[r2SCAN+D3(BJ)] 2H delafossite CuGaO2 (remark: doubtful: it includes the strain energy of another functional's geometry): enthalpy of formation = -1.5 eV/atom
[r2SCAN] orthorhombic PdAuNiIn intermetallic (Pmmm): enthalpy of formation = -0.3 eV/atom
[r2SCAN+D3(BJ)] triclinic HfTeSe2S2 (P-1): computed band gap = 0.9 eV
[PBEsol] tetragonal YPt5As (yttrium platinum arsenide) (P4/mmm): ρ(300 K) = 20 micro-ohm cm
[PET-OMat-S+D3(BJ) (machine-learned potential)] Cu2MnSiSe4 (I-42m), on the lattice of Cu2CdSiSe4: lowest optical-branch frequency at the BZ center (negative for an imaginary mode) = 58.10 cm-1
[LDA] SnPb2SiO8 (C2/m): enthalpy of formation = -1.8 eV/atom
[PET-OMat-S (machine-learned potential)] monoclinic Ca3Al2As4 (calcium aluminum arsenide) (C2/c): cell volume per atom = 25 A^3/atom
[PBEsol] orthorhombic K2Na2MgZn3P4 (Fmm2): lowest optical-branch frequency at the BZ center (negative for an imaginary mode) = 95.97 cm-1
[PBEsol] monoclinic LuWN3 (lutetium tungsten nitride) (P21/m): lowest optical-branch frequency at the BZ center (negative for an imaginary mode) = 81.54 cm-1
[WC] RhPdZn2 (P4/mmm): average DOS within approximately ±0.2 eV of the Fermi level = 0.240 states/eV per atom
[r2SCAN] trigonal SrRuTeO6 (P312), -2.4% [0001] uniaxial strain (remark: without LO-TO splitting): highest phonon wavenumber at q = 0 (without LO–TO splitting) = 679 cm-1
[PET-OMat-S+D3(BJ) (machine-learned potential)] trigonal Sn3Pt2S8Se2 (P3m1), -0.5% [11-20] uniaxial strain: energy difference ΔE with respect to the unstrained lattice = 0.174 meV/atom, longitudinal stress in uniaxial tension (+) or compression (−) = -0.577 GPa
[r2SCAN+SOC] orthorhombic BaAu2ZnIn intermetallic (F222): average DOS within approximately ±0.4 eV of the Fermi level = 0.497 states/eV per atom
[PBEsol] monoclinic BaSnS2 (barium tin sulfide) (P21/m) (remark: doubtful): static k value = 38
[HSE06] Zn4STe3 (Amm2): enthalpy of formation = -0.7 eV/atom
[r2SCAN] tetragonal La3In2 intermetallic (I4/mmm) (remark: doubtful: it relaxed to a cell whose proportions differ from the given one's by over 8%): lowest optical-branch frequency at the BZ center (negative for an imaginary mode) = 32.62 cm-1